Simulation summary

When Si–Si bond rupture in aqueous medium with NH$_2$O⁻ as the etching species (silicon represented by the cluster SiH$_2$(OH)–SiH$_3$) (extra explicit waters: 3, etchant: 1 M, mechanism: associative) is calculated with LC-ωPBE-D3(BJ)/SMD//B3LYP-D4 (remark: this method missed its lab check), the overall free-energy barrier ΔG‡ (25 °C, largest climb from the reactants or any earlier minimum) is 44.5 kJ mol⁻¹ and the log10 k (Eyring, per bond, k in s⁻¹, 25 °C, 1 M etchant) is 5.0.

We ran r²SCAN+rVV10 on HCOOH on pristine hexagonal wurtzite ZnO(10$\bar{1}$0) (non-dissociative adsorption, θ = 0.75 nm⁻²) (remark: at best metastable, as a reacted form is lower in r2SCAN+rVV10) and found that its adsorption energy E$_{ads}$ (negative = exothermic) is -1.12 eV.

When the transition state for diffusion of B into the Si/Ti-terminated C54-TiSi2(131) surface (axes a < b < c, 1.4 B atoms/nm², between its most stable site on the surface and that up to 2.15 Å deep) is calculated with rev-vdW-DF2 (remark: the saddle leads to a state with a displaced host atom), the B height above the topmost atoms of the clean surface is -1.23 Å, the minimum B–Si interatomic distance is 2.02 Å, the minimum B–Ti interatomic distance is 2.31 Å and the QTAIM charge of B is -1.51 e.

When hydrolytic Si–N scission by the acid H$_3$O⁺(aq) in a SiF$_3$-NHSiH$_3$ cluster representing silicon nitride (A-type (associative) path, +1 explicit H2O, 1 M etchant) is calculated with ωB97M-V/SMD//B3LYP-D4 (remark: this method missed its lab check; the change with temperature is unreliable; with so few waters the barrier may be far off; ωB97M-V's Si-N barriers are far below those from measured etch rates), the overall free-energy barrier ΔG‡ (80 °C, largest climb from the reactants or any earlier minimum) is 61.7 kJ mol⁻¹, the log10 k (Eyring, per bond, k in s⁻¹, 80 °C, 1 M etchant) is 3.7, the overall free-energy barrier ΔG‡ (160 °C, largest climb from the reactants or any earlier minimum) is 71.8 kJ mol⁻¹ and the log10 k (Eyring, per bond, k in s⁻¹, 160 °C, 1 M etchant) is 4.3.

When the etch step *Al + *OH + HI(g) → *Al-I + H2O(g) (HI turning OH into H2O) on amorphous Al2O3 with 7.2 OH per nm² (1.11 nm² cell) is calculated with rev-vdW-DF2//r²SCAN+rVV10 (remark: not checked against measurements; a better way to the gas may need less; one patch of a glass that a learned potential made; other bonds change too; the surface is metastable, as it has a lower form), the product desorption energy is 0.55 eV.

We ran r2SCAN on an In atom (bonded to 6 O; 3.15 Å from the defect) at interstitial H (charge -1; as H on metal; nearest metals In at 1.8 Å, In at 1.9 Å, Zn at 3.0 Å, In at 3.2 Å and Ga at 3.2 Å) in non-crystalline In–Ga–Zn oxide with [In]:[Ga]:[Zn] = 3:2:1 (remark: such values missed their lab check, which had only other elements; a learned potential made the glass; usually not the lowest form at this charge; includes a lasting rearrangement of the glass) and found that its ¹¹⁵In NMR quadrupolar coupling parameter C_Q is 147 MHz and its quadrupole asymmetry parameter η is 0.73.

We ran HSE06 on an Al$_{\mathrm{Zr}}$-N$_{\mathrm{O}}$ pair in HfZrO$_4$ (space group No. 7) (polar orthorhombic phase, Hf and Zr in alternate (001) planes, charge -1, spin 1/2, on the O site with 1 Hf and 2 Zr at a mean 2.11 Å, about C1 symmetry, nucleus: O with 2 Hf at 2.12 to 2.27 Å and 2 Zr at 2.14 to 2.28 Å, 2.91 Å from the atom with the most spin) and found that its ¹⁷O principal hyperfine coupling constant (smallest in magnitude) is -3.66 MHz, its intermediate-magnitude principal value of the ¹⁷O hyperfine tensor is -3.67 MHz, its largest-magnitude principal value of the ¹⁷O hyperfine tensor is -12.7 MHz and its core-polarization contribution to the ¹⁷O isotropic hyperfine coupling constant is 2.21 MHz.

We ran ωB97M-V/C-PCM//B3LYP-D4 on the wet-etch step in which H$_3$PO$_4$ in water breaks the Al-N bond of the AlN cluster model Al(OH)$_2$(H$_2$O)-NH$_2$ (with 3 more explicit water molecules and 1 mol dm⁻³ etchant, entering group attaches to the metal first, not the most favourable route found) (remark: this method missed its lab check; the metal has fewer neighbors than in many solids, so may react far more easily than its film; the metal may hold too few waters; ωB97M-V's barriers on metals are below measured ones) and found that its overall free-energy barrier ΔG‡ (25 °C, largest climb from the reactants or any earlier minimum) is 36.0 kJ mol⁻¹.

When a C$_{\mathrm{P}}$-Se$_{\mathrm{P}}$ pair in InP (charge 0, atom: Se with 4 In at 2.71 to 2.80 Å, part of the defect) is calculated with r2SCAN, the net Bader charge on Se in the ground state is -0.78 e.

We ran r²SCAN molecular dynamics on the recoil ejection of NH3 from the surface of rearranged form of amorphous Si3N4 with NH2 and NH, then modified (added HCl: 3.4 per nm²) (kick along the outward normal to the group NH3 as a whole, which has 1 N-Si bond to the surface and whose N lies 2.00 Å below the highest atom, 1.16 nm² cell at 0 K, one trajectory after a recoil of 4.206 eV) (remark: may be off, as the trajectory didn't conserve energy well; a learned potential made the glass) and found that its ΔE$_{pot}$(t = 8.12 fs) is 1.16 eV, its ΔE$_{pot}$(t = 18.6 fs) is 2.40 eV, its ΔE$_{pot}$(t = 32.1 fs) is 3.17 eV, its ΔE$_{pot}$(t = 50.1 fs) is 3.37 eV, its ΔE$_{pot}$(t = 74.02 fs) is 3.01 eV and its ΔE$_{pot}$(t = 98.02 fs) is 3.00 eV.

When an O atom (bonded to 2 In and 1 Ga; 3.09 Å from the defect) at an O vacancy with one H 2.2 Å away (charge -1; as H on metal; the missing O was bonded to 1 In, 1 Ga and 1 Zn; the metals nearest to the vacant site are In at 1.6 Å, Ga at 1.7 Å, Zn at 2.5 Å, Zn at 2.7 Å and Ga at 3.7 Å) in amorphous InGaZnO4 is calculated with r2SCAN (remark: not checked against measurements; a learned potential made the glass; metals trap two of the electrons, and in HSE06 such forms are almost never as stable as charge +1; without the cell's charged background, about 0.2 eV higher per unit of positive charge; with the core hole its sign may differ), the ΔE$_B$(O 1s, initial state) with respect to the pristine-film O average is 0.20 eV and the change in the atom's initial-state O 1s binding energy on introducing the defect is -0.22 eV.

When a free-standing 0.45 nm diameter [10-10] nanowire of TaSi$_2$ (space group No. 180) (9 atoms per unit cell, composition Ta$_3$Si$_6$) is calculated with r2SCAN (remark: this method missed its lab check on elements' work functions; partly reconstructed from the ideal cut), the WF is 4.51 eV.

When an Ir$_{\mathrm{Ti}}$ center in tetragonal SrTiO$_3$ (charge 0, spin 1/2, about C1 symmetry, nucleus: O with 1 Ir at 1.95 Å, 1 Ti at 2.00 Å and 3 Sr at 2.65 to 2.77 Å, 1.95 Å from the atom with the most spin) is calculated with HSE06 (remark: some of the distortion may be the host's own), the ¹⁷O isotropic hyperfine coupling constant is -6.61 MHz, the anisotropic ¹⁷O hyperfine coupling constant b (A∥ = a + 2b) is -15.3 MHz, the ¹⁷O quadrupole coupling constant is -5.18 MHz, the η is 0.52, the spin-up minus spin-down electron count in the atom's Voronoi cell is 0.093 electrons and the site-projected net spin of s character (PAW sphere) is 0.001 electrons.

We ran harmonic transition-state theory on RPBE//rev-vdW-DF2 on the reaction IrO(Cp)* → IrO* + (Cp)* on Ir(211) (remark: an adsorbate's ring lies on the surface, and has nearly left its metal; no saddle, as the path falls straight to the products) and found that its log10(k$_f$/s⁻¹) at 200 °C is 12.9, its log10(k$_f$/s⁻¹) at 300 °C is 12.8 and its log10(k$_f$/s⁻¹) at 400 °C is 12.8.

We ran r²SCAN+rVV10 on one Ar atom in amorphous Sc$_2$O$_3$ network (static structure, most stable location in one simulation box, center-to-nearest-atom distance in undisturbed glass: 2.34 Å, shortest contact: Ar···Sc 2.56 Å) (remark: a learned potential made the glass) and found that its highest harmonic vibrational wavenumber of the guest in the rigid glass is 260 cm-1, its 2nd highest harmonic vibrational wavenumber of the guest in the rigid glass is 200 cm-1 and its 3rd highest harmonic frequency of the guest (host atoms fixed) is 140 cm-1.

We ran HSE06 on a La$_{\mathrm{Zr}}$-Ti$_{\mathrm{Zr}}$ pair in monoclinic ZrO$_2$ (charge 0, spin 1/2, about C1 symmetry, nucleus: Zr with 7 O at 2.01 to 2.35 Å, 2.16 Å from the atom with the most spin) (remark: a lower, rearranged state exists; the isotropic part lacks core polarization) and found that its ⁹¹Zr anisotropic hyperfine coupling constant b (A∥ = a + 2b) is -0.85 MHz.

When the reaction H2* → 2 H* on Ru(10-15) precovered with 1.8 dmbd per nm² (1.69 nm² cell, dmbd: 2,3-dimethylbutadiene) is calculated with harmonic transition-state theory on RPBE//rev-vdW-DF2 (remark: no saddle was found on the path), the base-10 logarithm of the per-site reverse rate constant in s⁻¹ at 300 °C and unit coverages is 7.5 and the log10 of the unblocked reaction probability per gas-surface encounter at 300 °C (no blocking by the layer) is 0.0.

We ran HSE06-D3(BJ)//r²SCAN+rVV10 with a CCSD(T) cluster correction on the reaction Si-H* + Si3H8 → Si-SiH2(SiH3)* + SiH4 (ligand exchange on a hydrogen-ended surface) on Si(100)-2×1 fully terminated by H–Si–Si–H dimers (computational cell spanning 1.18 nm^2) (remark: not checked against measurements) and found that its activation energy from the adsorbed state is 2.61 eV, its TS energy relative to isolated reactants is 2.00 eV, its back-reaction barrier from the surface-bound products is 2.76 eV and its overall barrier height including desorption, max(E$_j$ − E$_i$) over all states i and later states j is 2.61 eV.

When the reaction Si-C + CH3OH → Si-OCH3 + H-C of one molecule with one Si-C bond in H-free amorphous silicon oxycarbide with 9 at.% C (Si$_{42}$C$_{10}$O$_{64}$ model) (single site chosen for low TS energy, bond length: 2.05 Å, attacked Si coordination: 2 O + 2 C, leaving C coordination: 4 Si, angles to the bond at that C: 100°, 101°, 113°) is calculated with r²SCAN+rVV10 (remark: the glass is a bond-switching model), the ZPE correction to the energy of the unreacted molecule next to the bond (relative to the free gas and bare glass) is 0.02 eV, the ZPE correction to the TS energy (relative to the gas-phase molecule and the empty glass) is 0.04 eV and the ΔE$_{ZPE}$ for the reaction (starting from the free gas and the empty glass) is 0.10 eV.

When a Ta$_{\mathrm{W}}$-V$_{\mathrm{Se}}$ pair in 2H-WSe$_2$ (2H polytype, at the measured lattice, charge -1, atom: W with 5 Se at 2.50 to 2.54 Å and 1 Ta at 3.09 Å, 2.5 Å from the defect) is calculated with r2SCAN, the net Bader charge on W in the ground state is 0.83 e and the change in W Bader charge relative to the perfect crystal is -0.25 e.

When the splitting of surface-bound RhF$_3$ into surface-bound RhF$_2$ and F on the Al/Rh-terminated (110) face of RhAl already carrying 3.0 adsorbed chlorine atoms per square nanometer (periodic surface cell of 1.01 square nanometres) is calculated with RPBE//rev-vdW-DF2 (remark: this method puts whole depositions too far uphill), the reaction energy relative to isolated adsorbed species, without coadsorbate interactions is -0.42 eV.

When the surface step SiH$_2$I$_2$* → SiH$_2$I* + I* on the Ni termination of δ-Ni$_2$Si(100) (cell axes b < a < c) covered beforehand with 5.7 CO per nm² (periodic surface cell of 1.05 square nanometres) is calculated with rev-vdW-DF2 (remark: this method missed its lab check on clean surfaces' barriers; the layer rearranges into a higher form than its reference, and a lower one may exist), the transition-state energy relative to the separately adsorbed products is 1.18 eV, the saddle-point energy with respect to the gaseous reactant is -1.14 eV and the TS energy shift, covered minus clean surface, gas-referenced is 1.19 eV.

When the reaction Zr(CH3)2Cp2* → Zr(CH3)2(Cp)* + (Cp)* on Al-terminated D023-ZrAl3(110) is calculated with r²SCAN+rVV10//rev-vdW-DF2 (remark: this method puts whole depositions too far uphill), the reaction energy relative to isolated adsorbed species, without coadsorbate interactions is -0.76 eV.

When aqueous Si–N cleavage in a silicon nitride cluster model (ring SiF$_2$NH(SiH$_2$NH)$_3$, site SiF$_2$-NH, etchant H$_3$PO$_4$) (extra explicit waters: 3, etchant: 1 M, mechanism: associative) is calculated with PBE0-D3(BJ)/SMD//B3LYP-D4 (remark: this method missed its lab check; ωB97M-V's Si-N barriers are far below those from measured etch rates), the overall free-energy barrier ΔG‡ (25 °C, largest climb from the reactants or any earlier minimum) is 47.3 kJ mol⁻¹ and the log10 k (Eyring, per bond, k in s⁻¹, 25 °C, 1 M etchant) is 4.5.